compound  space group  method  remark  result  measured
NaPrO2  I41/amd, No. 141  DFT-HSE06  4f levels left out  computed Eg (direct) 4.90 eV  -
LiNbO3-type ZnSnO3  -  DFT-HSE06  -  computed Eg (direct) 3.15 eV; computed Eg (with SOC) 3.14 eV  band gap 3.4 eV
AgSc(SeO4)2  C2/m, No. 12  DFT-HSE06  -  computed Eg (direct) 4.17 eV; computed Eg (with SOC) 3.89 eV  -
Sr2CaZnGaAsO4  P21/m, No. 11  DFT-HSE06  -  computed Eg (direct) 1.02 eV; computed Eg (with SOC) 0.94 eV  -
ZnAl2GeN4  I-42m, No. 121  DFT-HSE06  -  computed Eg (direct) 4.23 eV  -
Sr2MgN2  I4/mmm  DFT-HSE06  -  computed Eg (direct) 0.31 eV; computed Eg (with SOC) 0.27 eV  -
Cd2ZnTe2Se  Cmc21, No. 36  DFT-HSE06  -  computed Eg (direct) 1.75 eV; computed Eg (with SOC) 1.52 eV  -
Cu2NiSn3S8  R-3m  DFT-HSE06  -  computed Eg (direct) 1.42 eV; computed Eg (with SOC) 1.34 eV  -
γ-Ca2SiO4  Pnma, No. 62  DFT-HSE06  -  computed Eg (direct) 6.06 eV  -
CsMg2RhTa3O11(OH)  P-1, No. 2  DFT-HSE06  -  computed Eg (direct) 3.97 eV  -
AlTaN2  P63/mmc, No. 194  DFT-HSE06  -  computed Eg (direct) 2.21 eV; computed Eg (with SOC) 1.63 eV; density 10.49 g/cm^3; decomposition energy (negative if stable) 95 meV atom⁻¹  -
NiW5Mo2S14  P1, No. 1  r2SCAN+rVV10  -  computed Eg (direct) 0.90 eV  -